Relaxed structures from a DFT study of the reaction SbH3(g) → SbH2* + H* (dissociative adsorption; SbH2 goes to the Ga atom and H to the As atom) at two bonded surface atoms (bare Ga and bare As) on clean GaAs(110)

They can include metastable forms and reference structures, such as a clean host or a free molecule. Learned potentials proposed many of the starting structures, and made any amorphous part.

A slab (As30Ga30H15Sb), relaxed in r2SCAN+rVV10 with the first 24 atoms held:
76
Lattice="11.9806 0 0 0 11.2954 0 0 0 25" pbc="T T F"
H 0 0.529 6.033
H 3.994 0.529 6.033
H 7.987 0.529 6.033
H 1.997 3.73 6
H 5.99 3.73 6
H 9.984 3.73 6
H 0 6.176 6.033
H 3.994 6.176 6.033
H 7.987 6.176 6.033
H 1.997 9.378 6
H 5.99 9.378 6
H 9.984 9.378 6
As 0 1.412 7.282
As 3.994 1.412 7.282
As 7.987 1.412 7.282
Ga 1.997 2.824 7.282
Ga 5.99 2.824 7.282
Ga 9.984 2.824 7.282
As 0 7.06 7.282
As 3.994 7.06 7.282
As 7.987 7.06 7.282
Ga 1.997 8.472 7.282
Ga 5.99 8.472 7.282
Ga 9.984 8.472 7.282
Ga 0 5.572 9.241
Ga 3.996 5.572 9.239
Ga 7.985 5.57 9.24
Ga 0 11.223 9.243
Ga 3.992 11.223 9.243
Ga 7.988 11.223 9.245
As 1.997 4.161 9.294
As 5.99 4.157 9.292
As 9.984 4.16 9.293
As 1.996 9.81 9.291
As 5.99 9.812 9.291
As 9.985 9.81 9.292
As 0.002 1.314 11.271
As 3.993 1.315 11.268
As 7.989 1.316 11.271
Ga 1.998 2.738 11.263
Ga 5.992 2.734 11.259
Ga 9.985 2.737 11.262
As 3.994 6.969 11.26
As 7.987 6.966 11.262
As 11.978 6.961 11.267
Ga 1.993 8.382 11.254
Ga 5.993 8.392 11.259
Ga 9.982 8.388 11.26
As 5.99 4.16 13.236
As 2 9.813 13.249
As 2.001 4.17 13.263
As 9.981 4.17 13.259
Ga 0.001 5.584 13.327
Ga 4.007 5.585 13.309
Ga 7.977 5.586 13.316
As 5.996 9.835 13.252
As 9.975 9.826 13.254
Ga 0 11.231 13.331
Ga 3.99 11.245 13.333
Ga 7.985 11.268 13.355
Ga 1.992 2.329 14.827
Ga 9.975 2.339 14.833
Ga 1.992 7.984 14.816
Ga 6.009 8.001 14.808
Ga 10 7.992 14.812
Ga 5.974 2.49 14.991
As 3.985 1.139 15.475
As 11.974 1.145 15.485
As 7.974 1.173 15.502
As 0.004 6.79 15.489
As 4.01 6.808 15.462
As 7.999 6.804 15.472
Sb 5.617 3.973 17.39
H 4.008 4.066 17.913
H 6.167 5.432 18.055
H 6.153 2.975 18.663

A slab (As30Ga30H15Sb), relaxed in r2SCAN+rVV10 with the first 24 atoms held:
76
Lattice="11.9806 0 0 0 11.2954 0 0 0 25" pbc="T T F"
H 0 0.529 6.033
H 3.994 0.529 6.033
H 7.987 0.529 6.033
H 1.997 3.73 6
H 5.99 3.73 6
H 9.984 3.73 6
H 0 6.176 6.033
H 3.994 6.176 6.033
H 7.987 6.176 6.033
H 1.997 9.378 6
H 5.99 9.378 6
H 9.984 9.378 6
As 0 1.412 7.282
As 3.994 1.412 7.282
As 7.987 1.412 7.282
Ga 1.997 2.824 7.282
Ga 5.99 2.824 7.282
Ga 9.984 2.824 7.282
As 0 7.06 7.282
As 3.994 7.06 7.282
As 7.987 7.06 7.282
Ga 1.997 8.472 7.282
Ga 5.99 8.472 7.282
Ga 9.984 8.472 7.282
Ga 0.001 5.573 9.243
Ga 3.994 5.573 9.242
Ga 7.986 5.573 9.241
Ga 0 11.223 9.243
Ga 3.992 11.222 9.244
Ga 7.988 11.221 9.244
As 1.997 4.161 9.294
As 5.99 4.16 9.289
As 9.984 4.161 9.293
As 1.996 9.809 9.292
As 5.99 9.811 9.292
As 9.985 9.81 9.291
Ga 5.991 2.728 11.249
As 0 1.315 11.27
As 3.992 1.312 11.27
As 7.989 1.312 11.27
Ga 1.997 2.737 11.261
Ga 9.983 2.737 11.26
As 0.001 6.964 11.268
As 3.994 6.967 11.265
As 7.987 6.967 11.264
Ga 1.998 8.387 11.259
Ga 5.99 8.392 11.263
Ga 9.985 8.387 11.258
As 5.991 4.16 13.226
As 1.999 4.17 13.258
As 9.982 4.17 13.258
Ga -0.001 5.586 13.327
Ga 4.002 5.584 13.319
Ga 7.978 5.584 13.316
As 2.002 9.824 13.254
As 5.99 9.829 13.259
As 9.978 9.822 13.253
Ga -0.001 11.236 13.333
Ga 7.985 11.255 13.349
Ga 3.995 11.257 13.351
Ga 2.001 2.338 14.829
Ga 9.982 2.338 14.83
Ga 1.988 7.99 14.813
Ga 5.989 7.994 14.82
Ga 9.995 7.989 14.813
Ga 5.994 2.442 14.938
As 0.001 1.15 15.486
As 3.998 1.164 15.499
As 7.986 1.159 15.496
As 0.001 6.792 15.488
As 3.989 6.802 15.475
As 7.99 6.803 15.472
H 5.993 3.941 16.221
Sb 6.076 4.503 17.876
H 7.417 3.466 18.152
H 5 3.244 18.336

A slab (As30Ga30H15Sb), relaxed in r2SCAN+rVV10 with the first 24 atoms held:
76
Lattice="11.9806 0 0 0 11.2954 0 0 0 25" pbc="T T F"
H 0 0.529 6.033
H 3.994 0.529 6.033
H 7.987 0.529 6.033
H 1.997 3.73 6
H 5.99 3.73 6
H 9.984 3.73 6
H 0 6.176 6.033
H 3.994 6.176 6.033
H 7.987 6.176 6.033
H 1.997 9.378 6
H 5.99 9.378 6
H 9.984 9.378 6
As 0 1.412 7.282
As 3.994 1.412 7.282
As 7.987 1.412 7.282
Ga 1.997 2.824 7.282
Ga 5.99 2.824 7.282
Ga 9.984 2.824 7.282
As 0 7.06 7.282
As 3.994 7.06 7.282
As 7.987 7.06 7.282
Ga 1.997 8.472 7.282
Ga 5.99 8.472 7.282
Ga 9.984 8.472 7.282
Ga 0.001 5.573 9.242
Ga 3.993 5.572 9.241
Ga 7.986 5.573 9.242
Ga 3.995 11.222 9.245
Ga 7.987 11.223 9.244
Ga 11.979 11.221 9.241
As 1.997 4.16 9.29
As 5.99 4.161 9.293
As 9.983 4.161 9.294
As 1.997 9.811 9.291
As 5.991 9.809 9.293
As 9.982 9.809 9.291
As 3.995 1.317 11.27
As 7.986 1.316 11.27
As 11.979 1.314 11.265
Ga 1.997 2.733 11.252
Ga 5.99 2.74 11.262
Ga 9.984 2.738 11.264
As 0 6.967 11.265
As 3.994 6.962 11.267
As 7.984 6.96 11.269
Ga 2 8.388 11.258
Ga 5.988 8.387 11.262
Ga 9.979 8.382 11.255
As 1.995 4.162 13.234
As 2.004 9.83 13.248
As 9.983 9.817 13.246
As 5.987 4.17 13.261
As 9.987 4.17 13.265
Ga 0.008 5.588 13.321
Ga 3.985 5.588 13.329
Ga 7.987 5.587 13.332
As 5.984 9.824 13.258
Ga -0.001 11.236 13.325
Ga 7.985 11.237 13.333
Ga 3.995 11.262 13.349
Ga 5.985 2.341 14.835
Ga 9.983 2.331 14.83
Ga 2.015 8.003 14.812
Ga 5.993 7.988 14.819
Ga 9.972 7.992 14.815
Ga 1.991 2.425 14.921
As 7.983 1.147 15.49
As 11.977 1.132 15.47
As 3.988 1.162 15.505
As 0.009 6.823 15.466
As 3.995 6.797 15.488
As 7.987 6.795 15.491
H 1.876 3.838 16.329
Sb 0.875 4.005 17.764
H 1.96 5.191 18.364
H 1.791 2.749 18.502

A slab (As30Ga30H15Sb), relaxed in r2SCAN+rVV10 with the first 24 atoms held:
76
Lattice="11.9806 0 0 0 11.2954 0 0 0 25" pbc="T T F"
H 0 0.529 6.033
H 3.994 0.529 6.033
H 7.987 0.529 6.033
H 1.997 3.73 6
H 5.99 3.73 6
H 9.984 3.73 6
H 0 6.176 6.033
H 3.994 6.176 6.033
H 7.987 6.176 6.033
H 1.997 9.378 6
H 5.99 9.378 6
H 9.984 9.378 6
As 0 1.412 7.282
As 3.994 1.412 7.282
As 7.987 1.412 7.282
Ga 1.997 2.824 7.282
Ga 5.99 2.824 7.282
Ga 9.984 2.824 7.282
As 0 7.06 7.282
As 3.994 7.06 7.282
As 7.987 7.06 7.282
Ga 1.997 8.472 7.282
Ga 5.99 8.472 7.282
Ga 9.984 8.472 7.282
Ga 4.004 5.573 9.243
Ga 7.984 5.57 9.24
Ga 11.975 5.571 9.238
Ga -0.001 11.219 9.242
Ga 3.995 11.214 9.227
Ga 7.985 11.225 9.244
As 1.999 4.168 9.288
As 5.992 4.152 9.304
As 9.982 4.159 9.294
As 1.996 9.805 9.295
As 5.992 9.806 9.295
As 9.981 9.812 9.29
As 3.999 1.329 11.231
Ga 1.992 2.736 11.248
As 7.988 1.32 11.267
As 11.978 1.32 11.266
Ga 6.004 2.748 11.297
Ga 9.979 2.744 11.27
As 3.998 6.956 11.274
As 7.994 6.957 11.265
As 11.966 6.964 11.258
Ga 1.992 8.367 11.255
Ga 6 8.377 11.262
Ga 9.978 8.397 11.261
As 1.994 4.202 13.228
As 1.985 9.804 13.249
Ga 4.001 11.17 13.205
As 6.002 4.118 13.31
As 9.973 4.16 13.277
Ga 4.046 5.579 13.34
Ga 7.961 5.582 13.326
Ga 11.959 5.597 13.318
As 6.022 9.818 13.257
As 9.967 9.84 13.251
Ga 11.976 11.236 13.32
Ga 7.983 0.01 13.361
Ga 1.833 2.413 14.809
Ga 1.999 7.967 14.811
Ga 6.008 7.983 14.825
Ga 9.99 8 14.803
Ga 9.948 2.328 14.862
As 4.034 1.426 15.107
Ga 6.156 2.791 15.386
As 7.977 1.146 15.525
As 11.948 1.121 15.512
As 4.004 6.806 15.488
As 8.007 6.802 15.481
As 11.977 6.796 15.478
H 3.847 0.492 16.279
H 4.113 3.783 17.605
Sb 5.792 4.135 17.638
H 6.095 2.664 18.482

A slab (As30Ga30H15Sb), relaxed in r2SCAN+rVV10 with the first 24 atoms held:
76
Lattice="11.9806 0 0 0 11.2954 0 0 0 25" pbc="T T F"
H 0 0.529 6.033
H 3.994 0.529 6.033
H 7.987 0.529 6.033
H 1.997 3.73 6
H 5.99 3.73 6
H 9.984 3.73 6
H 0 6.176 6.033
H 3.994 6.176 6.033
H 7.987 6.176 6.033
H 1.997 9.378 6
H 5.99 9.378 6
H 9.984 9.378 6
As 0 1.412 7.282
As 3.994 1.412 7.282
As 7.987 1.412 7.282
Ga 1.997 2.824 7.282
Ga 5.99 2.824 7.282
Ga 9.984 2.824 7.282
As 0 7.06 7.282
As 3.994 7.06 7.282
As 7.987 7.06 7.282
Ga 1.997 8.472 7.282
Ga 5.99 8.472 7.282
Ga 9.984 8.472 7.282
Ga 4.004 5.572 9.243
Ga 7.984 5.573 9.242
Ga 11.974 5.573 9.242
Ga 3.995 11.212 9.224
Ga 7.988 11.224 9.245
Ga 11.978 11.219 9.243
As 1.996 4.169 9.287
As 5.993 4.154 9.3
As 9.982 4.159 9.296
As 1.995 9.805 9.291
As 5.993 9.805 9.296
As 9.982 9.809 9.292
As 3.999 1.34 11.219
Ga 1.987 2.74 11.247
Ga 1.996 8.362 11.244
As 7.991 1.319 11.269
As 11.974 1.321 11.269
Ga 6.009 2.749 11.287
Ga 9.979 2.75 11.278
As 3.998 6.948 11.279
As 7.992 6.956 11.272
As 11.969 6.962 11.267
Ga 5.995 8.374 11.262
Ga 9.978 8.393 11.265
As 1.994 4.196 13.234
As 1.993 9.81 13.222
Ga 4.001 11.188 13.191
As 6.001 4.11 13.297
As 9.977 4.169 13.29
Ga 7.955 5.584 13.338
Ga 11.968 5.611 13.344
As 6.011 9.817 13.255
As 9.964 9.833 13.256
Ga 11.976 11.227 13.317
Ga 4.045 5.572 13.351
Ga 7.978 11.291 13.356
Ga 1.836 2.4 14.806
Ga 2.026 8.027 14.843
Ga 5.988 7.998 14.845
Ga 9.984 7.999 14.821
Ga 9.942 2.327 14.865
As 4.025 1.388 15.149
Ga 6.174 2.77 15.35
As 7.976 1.128 15.519
As 11.945 1.115 15.511
As 0.014 6.833 15.494
As 3.999 6.787 15.49
As 7.991 6.808 15.493
H 2.669 9.961 16.282
H 5.966 3.647 16.615
H 5.084 10.076 16.605
Sb 3.741 11.008 17.158

A slab (As30Ga30H15Sb), relaxed in r2SCAN+rVV10 with the first 24 atoms held:
76
Lattice="11.9806 0 0 0 11.2954 0 0 0 25" pbc="T T F"
H 0 0.529 6.033
H 3.994 0.529 6.033
H 7.987 0.529 6.033
H 1.997 3.73 6
H 5.99 3.73 6
H 9.984 3.73 6
H 0 6.176 6.033
H 3.994 6.176 6.033
H 7.987 6.176 6.033
H 1.997 9.378 6
H 5.99 9.378 6
H 9.984 9.378 6
As 0 1.412 7.282
As 3.994 1.412 7.282
As 7.987 1.412 7.282
Ga 1.997 2.824 7.282
Ga 5.99 2.824 7.282
Ga 9.984 2.824 7.282
As 0 7.06 7.282
As 3.994 7.06 7.282
As 7.987 7.06 7.282
Ga 1.997 8.472 7.282
Ga 5.99 8.472 7.282
Ga 9.984 8.472 7.282
Ga 4.002 5.573 9.244
Ga 7.984 5.573 9.241
Ga 11.974 5.574 9.241
Ga 3.994 11.21 9.221
Ga 7.987 11.224 9.245
Ga 11.978 11.219 9.243
As 1.996 4.17 9.287
As 5.993 4.156 9.3
As 9.982 4.159 9.296
As 1.995 9.803 9.296
As 5.992 9.805 9.294
As 9.982 9.808 9.292
As 3.999 1.344 11.21
Ga 1.985 2.742 11.248
As 7.99 1.319 11.268
As 11.975 1.319 11.27
Ga 9.979 2.747 11.276
Ga 6.01 2.752 11.289
As 3.998 6.948 11.281
As 7.991 6.955 11.271
As 11.97 6.961 11.268
Ga 1.997 8.365 11.258
Ga 5.995 8.374 11.26
Ga 9.978 8.39 11.264
As 1.997 4.191 13.24
As 1.997 9.813 13.243
As 6.009 9.822 13.247
Ga 4.005 11.207 13.184
As 6.001 4.105 13.305
As 9.972 4.166 13.287
Ga 7.953 5.583 13.338
Ga 11.966 5.6 13.338
As 9.963 9.83 13.253
Ga 11.974 11.225 13.319
Ga 4.046 5.571 13.353
Ga 7.98 11.291 13.355
Ga 1.841 2.381 14.802
Ga 2.009 7.998 14.837
Ga 5.988 8.006 14.839
Ga 9.978 7.997 14.817
Ga 9.944 2.325 14.861
As 4.035 1.391 15.157
Ga 6.187 2.762 15.36
As 7.985 1.12 15.522
As 11.941 1.112 15.51
As 0.001 6.817 15.49
As 3.999 6.796 15.495
As 7.986 6.81 15.492
H 5.976 3.645 16.621
H 5.219 10.117 16.6
Sb 3.654 10.765 16.915
H 4.263 0.403 18.218
